Computed values

According to hybrid DFT (HSE06), the (101) surface of Ag2CdSiTe2Se2 (Fmm2) (ending in Se over CdSi, from the bulk band edges) has an IP of 6.32 eV.
According to DFT (r2SCAN), BaGdO₂ (011̄2) (R3̄m) (top layer half a plane of BaGd, then O) has a work function Φ of 2.67 eV.